Computed values

1. Cs3Pb2F11 (I4/mmm, tetragonal): DFT-r2SCAN enthalpy of formation -2.55 eV atom⁻¹
2. Ag3Bi2Te3I3 (P31m, trigonal): r2SCAN+D4 enthalpy of formation -0.25 eV atom⁻¹
3. NbSe2Br2 (C2/m, monoclinic): DFT-r2SCAN enthalpy of formation -0.91 eV atom⁻¹
4. NbAs2 (C2/m, monoclinic): DFT-PBE enthalpy of formation -0.54 eV atom⁻¹